Computed values

At the PBEsol on rescaled r²SCAN geometries level, He trapped at a vacancy of Ni in Ni2Si in Pnma (the lowest of the inequivalent Ni sites, He next to 5 Si and 8 Ni) (remark: not checked against measurements; includes the vacancy's move to another kind of site) shows an interstitial He–vacancy binding energy without zero-point correction (positive = attractive) of 2.93 eV and a trapping energy of interstitial helium at the vacancy (positive if trapping is favourable, including r2SCAN zero-point energy) of 2.95 eV.
According to r²SCAN + T-matrix, an iron atom occupying a zirconium lattice site (FeZr) in monoclinic zirconium(IV) oxide (net charge: -1, number of unpaired electrons: 5) (remark: not checked against measurements; the defect's scattering is probably a little low; a charged defect's resonance can depend on the cell's size; leaves out scattering by the defect's spin or reorientation; the host's anharmonic force constants fit less well than usual) has a lowest resonance frequency in phonon scattering from the phase shifts, including broad resonances of 6.6 THz.
At the PBEsol level, a kink in the step along [1-11] on the (110) surface of elemental tantalum in Im-3m (Ta atom with coordination number 11 (cutoff 3.41 Å) on the unreconstructed (17 14 -5) vicinal surface, kink spacing 12.3 Å, terrace width 9.6 Å) shows an atomic shift from the bulk-truncated position perpendicular to the vicinal plane (positive toward the vacuum) of -0.02 Å, an average bond length change relative to bulk of -0.7 % and a centre of gravity of the occupied d states referenced to the Fermi energy of -1.61 eV.
At the r²SCAN+rVV10 on r²SCAN geometries level, an extra Ir atom in hydrogenated amorphous silicon carbide (SiC:H) with 42% H (lowest-energy site per supercell, averaged over supercells) (remark: not checked against measurements; the glass is a bond-switching model; charge or spin leaves the guest in some cells) shows a charge-state transition level (+/0) referenced to the VBM of 0.63 eV and a charge-state transition level (0/-) referenced to the VBM of 1.38 eV.
At the TASK level, a Se vacancy with added NH near the interface of amorphous HfO2 on monolayer WSe2 (d = 1.6 Å from interface 1 into ML WSe2) (remark: one site in one model; one charge is only metastable; the same calculation in HSE06 missed its lab check) shows an E(0/-1) − Ev, 1L-WSe2 of 2.01 eV.
At the rev-vdW-DF2 level, the elementary step cyclo[CH2CH2CHCHCH2CHCHCH]* + O* -> cyclo[CH2CHCHCH2CHCHCHCH]* + OH* on the Rh(100) surface (remark: this method missed its lab check) shows an activation energy Ea (reference: reactants adsorbed separately) of 0.82 eV.
At the binary-encounter-Bethe (BEB) theory on G0W0 levels//ωB97X-D3(BJ) level, gaseous TeCl3 (name: tellurium trichloride) (remark: not checked against measurements) shows a total electron-impact ionization cross section at 10 eV of 0.0604 Å², a total electron-impact ionization cross section at 12 eV of 0.522 Å², a total electron-impact ionization cross section at 15 eV of 2.76 Å², a total electron-impact ionization cross section at 20 eV of 6.69 Å², a total electron-impact ionization cross section at 30 eV of 11.6 Å² and a total electron-impact ionization cross section at 50 eV of 15.1 Å².
According to r²SCAN on r²SCAN+rVV10 geometries, a Co atom (in C11H10Co2O5; bonded to 5 C and Co) of the adsorbed product of the step CCTBA → CO* + C11H10Co2O5* (CCTBA dissociates at its Co-C bond) on clean (100) surface of TiN (surface coverage 0.86 nm⁻²) (remark: the product may have lower forms; a charge-transfer final state, so the main line may lie higher) has an atoms-in-molecules (AIM) charge on Co with the core vacancy present and its charge counted of 0.38 e and a core-hole-induced increase in the adsorbate's Bader electron count (overestimates CT) of 0.72.
According to r²SCAN+rVV10 on rescaled PBEsol geometries, adsorbed atomic Br on the (111) surface of copper in Fm-3m (hcp-bound Br at the A step (2 Cu_edge, 1 Cu_terrace), unreconstructed (557) vicinal with 12.4 Å wide terraces, step coverage 1 Br per 7.6 Å) (remark: not checked against measurements) has a ΔE vs. lowest-energy terrace site of -0.26 eV.
At the detailed balance with unit sticking on optB88-vdW//rev-vdW-DF2 level, Al(N(CH3)2)2(Me-amd) adsorbed on Al-terminated θ-CuAl2(001) (Me-amd: N,N'-dimethylacetamidinate) (remark: the same calculation in rev-vdW-DF2 missed its lab check on binding energies) shows a desorption rate constant at 300 °C, log10(k/s⁻¹) of 0.7.
At the r²SCAN on HSE06 geometries level, As on N's site next to Fe on Ga's site in wurtzite GaN in P63mc (charge +2, spin 5/2, about Cs symmetry, nucleus: Fe with 3 N at 1.91 Å and 1 As at 2.32 Å, part of the defect and with the most spin) (remark: a state with opposed spins is lower; not HSE06's ground state; not a gapped ground state in this method) shows an atomic spin population (Voronoi partitioning) of 3.429 electrons.
At the r²SCAN+rVV10 level, the band of the symmetric Ru-C stretch of CH bonded to two C and Ru (2 modes per cell) at the reacting site after the step RuCp2 → Ru(C5H5)* + C5H5* on bare Ru(0001) (1.0 nm² cell) (remark: such values missed their lab check in r2SCAN+rVV10; the product may have lower forms) shows a harmonic band position averaged over modes with intensities as weights of 306 1/cm and a harmonic freq. (deuterated, H → D) of 301 1/cm.
At the PBEsol on HSE06 geometries level, an O vacancy (charge 0; 5.1 Å into the amorphous Al2O3 from the interface; nearest its centre are Al at 1.5 Å, Al at 1.8 Å and Al at 2.0 Å) in a stack of amorphous HfO2 on amorphous Al2O3 (remark: atoms' shifts narrowly missed their lab check; one small model of the interface) shows an initial-state shift in the 1s binding energy of one oxygen atom caused by the defect centered 3.4 Å away of 0.00 eV, an initial-state shift in the 2p binding energy of one aluminum atom caused by the defect centered 3.4 Å away of -0.17 eV and an initial-state shift in the 1s binding energy of one oxygen atom caused by the defect centered 3.6 Å away of -0.05 eV.
At the HSE06-D3(BJ)//r²SCAN+rVV10 with a ωB97M-V cluster correction level, the etch step (*O)3Si(OH) + HF(g) + NH3(g) → (*O)2SiF(OH) + *OH + NH3(g) (HF breaking the Si-O back bond, with NH3 as the proton's relay) on α-quartz SiO2(10-10) with 7.6 vicinal silanols per nm² (1.31 nm² cell) (remark: r2SCAN+rVV10 missed its lab check on barriers; a higher saddle may lie on the way; a proton is already shared or passed in the adsorbed state) shows an Ea (from the adsorbed state) of 1.87 eV.
According to binary-encounter-Bethe (BEB) theory on G0W0 levels//ωB97X-D3(BJ), gaseous Mg(SiH3)2 (name: bis(silyl)magnesium) (remark: not checked against measurements) has a total electron-impact ionization cross section at 70 eV of 13.2 Å², a total electron-impact ionization cross section at 100 eV of 11.8 Å², a total electron-impact ionization cross section at 200 eV of 8.40 Å², a total electron-impact ionization cross section at 500 eV of 4.52 Å² and a total electron-impact ionization cross section at 1000 eV of 2.65 Å².
According to r2SCAN, 4H-SiC (P63mc) with Mn on 2.78% of the Si sites (1.3×10²¹ cm⁻³) (periodic array of neutral dopants, site beside 4 C (quasi-cubic), at the undoped r2SCAN lattice, site symmetry 3m, no spin-orbit coupling) (remark: not checked against measurements; another form is close in energy, and other methods may prefer it) has a ΔEV on doping (host-core aligned) of -0.106 eV, an unfolded spectral weight of the valence band maximum of 83 %, a manganese character of the valence band edge of 1.7 %, an Ev(minority spin) − Ev(majority spin) of 0.035 eV, a conduction-band shift ΔEc relative to the undoped crystal, aligned at the host cores of -0.025 eV and a Bloch character retained by the conduction band edge of 59 %.